[Ziman's formula (on r2SCAN's electron-phonon coupling, with PBEsol's spin-orbit correction)] SrHgAl (Pnma), spin-orbit: if heavy: rise of the phonon-limited resistivity with temperature at 300 K in r2SCAN, with any correction for spin-orbit coupling = 0.352 % per K
[Ziman's formula (on r2SCAN's electron-phonon coupling, with PBEsol's spin-orbit correction)] epsilon-Fe2N-type W2C: rise of the phonon-limited resistivity with temperature at 300 K in r2SCAN, with any correction for spin-orbit coupling = 0.376 % per K
[Ziman's formula (on r2SCAN's electron-phonon coupling, with PBEsol's spin-orbit correction)] Hf5NiSb3 (P63/mcm): rise of the phonon-limited resistivity with temperature at 300 K in r2SCAN, with any correction for spin-orbit coupling = 0.350 % per K
[Ziman's formula (on r2SCAN's electron-phonon coupling, with PBEsol's spin-orbit correction)] InNi4Sb (P-6m2), spin-orbit: if heavy: rise of the phonon-limited resistivity with temperature at 300 K in r2SCAN, with any correction for spin-orbit coupling = 0.345 % per K